Simulation summary

* Co<sub>4</sub>La<sub>3</sub>Ge<sub>4</sub> (No. 217): r2SCAN electric field gradient V<sub>zz</sub> at La -28.1 ×10²¹ V/m², La quadrupolar asymmetry parameter η<sub>Q</sub> 0.00, La quadrupolar coupling magnitude 140 MHz, La NQR frequency ν<sub>NQR</sub> (highest line) 30.0 MHz, electric field gradient V<sub>zz</sub> at Co 1.55 ×10²¹ V/m², Co quadrupolar asymmetry parameter η<sub>Q</sub> 0.00
* AlLi<sub>4</sub>AsO<sub>6</sub> (No. 5): r2SCAN shifted to the HSE06 gap direct absorption onset at α = 1 μm⁻¹ 6.43 eV, computed offset of the absorption onset above the band gap 0.26 eV, direct absorption onset at α = 10 μm⁻¹ 6.72 eV, direct contribution to the absorption coefficient at 589 nm 0.00 per μm, ideal solar conversion efficiency of a 0.5 micron thick PV cell without phonon-assisted absorption 0.0 %
* TmFe2Si2 (I4/mmm): r2SCAN lightness (L*) 74, CIE 1976 a* coordinate -1, b* coordinate in CIELAB colour space 7, chroma C* 7
* MnV2O6 (C2/c): r2SCAN+U modulus of rigidity (G) 28.3 GPa, modulus of elasticity 72.4 GPa, Poisson ratio 0.28, mass per unit volume 3.32 g/cm³, bulk modulus 53.4 GPa, universal elastic anisotropy index 0.37
* Na5AgO4 (C2/m): r2SCAN cell volume per atom 14.6 Å³ per atom
* NaW<sub>2</sub>O<sub>9</sub>As (No. 19): r2SCAN 5d-projected electron count per W site in the occupied bands 3.0, centroid of the occupied W 5d PDOS (E<sub>VBM</sub> = 0) -4.17 eV, 4s-projected electron count per As site in the occupied bands 0.5, centroid of the occupied As 4s PDOS (E<sub>VBM</sub> = 0) -8.77 eV, 4p-projected electron count per As site in the occupied bands 1.1, centroid of the occupied As 4p PDOS (E<sub>VBM</sub> = 0) -4.79 eV
* Ti2CrIr (P4/mmm): r2SCAN C<sub>abs</sub>/V of a small sphere in water (400–700 nm) 9.0 μm²/μm³, C<sub>abs</sub>/V of a small sphere in water (700–1350 nm) 3.4 μm²/μm³
* Cd<sub>2</sub>MgCs<sub>2</sub>Se<sub>4</sub> (No. 12): r2SCAN+rVV10 average volume of cesium atoms by Bader partitioning 36.9 Å^3, average volume of magnesium atoms by Bader partitioning 7.2 Å^3, average volume of cadmium atoms by Bader partitioning 20.2 Å^3, average volume of selenium atoms by Bader partitioning 37.5 Å^3